First-principles data

scalar-relativistic r²SCAN gives an isolated pair of neutral Ga and Nb atoms (lowest electronic state found, spin-unrestricted) a number of unpaired electrons (nα − nβ) at r = 0.7 Å of 2, a number of unpaired electrons (nα − nβ) at r = 0.8 Å of 2, a number of unpaired electrons (nα − nβ) at r = 0.9 Å of 2, a number of unpaired electrons (nα − nβ) at r = 1 Å of 2, a number of unpaired electrons (nα − nβ) at r = 1.1 Å of 2 and a number of unpaired electrons (nα − nβ) at r = 1.2 Å of 2.
ωB97M-V//ωB97X-D3(BJ) gives the gas-phase dissociation TiCp(NH2)3⁻ → TiCp(NH2)2 + NH2⁻ (remark: not checked against measurements) a dissociation energy at 0 K of 2.79 eV.
ωB97X-D3(BJ) gives gaseous ZnEt2(NH3) (name: amminediethylzinc) a Zn(center)–C(ligand) distance of 1.985 Å, a Zn-N internuclear distance of 2.323 Å, a C–Zn–C angle of 157 deg and a C–Zn–N valence angle of 102 deg.
r²SCAN+rVV10 gives the band of the antisymmetric Hf-Cl stretch of Cl bonded to Hf (mixed with the torsion of OH bonded to Si; one mode per cell) at the reacting site before the step O-HfCl3* + N2H4 → O-HfCl2(NHNH2)* + HCl (earlier: HfCl4 binds at O-H and loses Cl as HCl) on alpha-cristobalite SiO2 (101) surface carrying 4.9 × 10¹⁴ single silanols/cm² (cell covering 1.6 square nanometres) a mean bond distance of the stretching bonds of 2.369 Å and a longitudinal interatomic force constant (Cartesian IFC) of the bond of 11.9 eV/Å².
optB88-vdW//r²SCAN+rVV10 gives the reaction [C6H13S]* + MoO2Cl2 → Cl* + [C6H13S]MoO2Cl at a full inhibitor layer of hexanethiol (bound by HexSH → C6H13S* + ½ H2; 5.6 per nm²), less one molecule per cell, on TiN(100) (clean surface) (cell footprint 1.78 nm²) (remark: not checked against measurements; its electronic state is in doubt) a reaction energy from the separated reactants to the adsorbed products of -0.90 eV.
r²SCAN+rVV10 gives the band of the rock of GeH3 bonded to Ge (4 modes per cell) at the reacting site after the step Ge2H6(g) → GeH3* + GeH3* (at the two atoms of one dimer (bare Ge and bare Ge)) on Si(001)-2×1 with all other surface sites capped by H (cell covering 2.4 square nanometres) (remark: not checked against measurements; this method's intensities are noisy on Si and Ge, and weak ones by twofold or more; the product may have lower forms) an IR intensity per cell from the dynamic dipole normal to the surface of 1.4 km/mol.
ωB97M-V//r²SCAN+rVV10 predicts that the reaction SiH4(g) → SiH3* + H* (dissociative adsorption; SiH3 goes to the As atom and H to the Ga atom) at two bonded surface atoms (bare Ga and bare As) on adsorbate-free GaAs(111)A in its (2×2) phase (cell cross-section 1.66 nm² parallel to the surface) (remark: not checked against measurements) has a binding energy before reaction (negative if bound) of -0.27 eV and an E_rxn (product vs. separated reactants) of 0.02 eV.
r²SCAN + T-matrix and Boltzmann transport gives hydrogen in an interstitial position (H_i) in 3C-SiC (q = +1, n_def = 1 × 10²⁰ cm⁻³, no scattering by free carriers) (remark: this method missed its lab check on dopants that give free carriers; the defect's scattering is probably a little low; rough, as an atom is too loosely held to be harmonic; its structure depends on the supercell's size) a relative reduction in κph (300 K) of 58 % and an additional thermal resistivity at room temperature of 2.7 m K/kW.
rev-vdW-DF2 gives single Nb atom on free-standing ML 1H-TaS2 with one empty S column (at the relaxed adatom position) a QB(Nb) of 0.59 e, a Hirshfeld magnetic moment of Nb of 0.00 μB, a total magnetization of 0 μB, a nearest-neighbour Nb–S distance of 2.49 Å and a nearest-neighbour Nb–Ta distance of 2.52 Å.
PBEsol on r²SCAN geometries predicts that the I2-type stacking fault in the (0001) plane of random substitutional hcp Ti0.833Al0.167 (segregation not included) (remark: the same calculation in r2SCAN missed its lab check) has a planar fault energy of 133 mJ/m².
transition-state theory on HSE06-D3(BJ)//r²SCAN+rVV10 predicts that the reaction H* + H* → H2(g) (recombinative desorption) at the two atoms of one dimer (Ge-H and Si-H) on otherwise clean germanium (001)-(2×1) surface (cell cross-section 2.56 nm² parallel to the surface) (remark: r2SCAN+rVV10 missed its lab check on barriers; a higher saddle may lie on the way; other bonds change too; the surface rearranged as it relaxed) has a log10 k (k in s⁻¹) at 300 °C of -3.4, a log10 k (k in s⁻¹) at 400 °C of -0.9 and a log10 k (k in s⁻¹) at 500 °C of 1.0.
DFT-r2SCAN predicts that interstitial N at the coincidence interface of tetragonal MoSi2(110) with Ta-terminated WC-type TaN(0001) (one solute atom per 0.71 nm², matched at 4:9 surface cells, rotated by 0.1°, TaN strained by 2.8% and 2.5%) (remark: not checked against measurements; an idealized interface, with no sites tried inside the TaN; the host has moments that may be an artifact; the conductor would break within itself first) has an interstitial-solute segregation energy to the MoSi2 fracture surface from bulk MoSi2 (negative for favorable segregation) of -4.69 eV.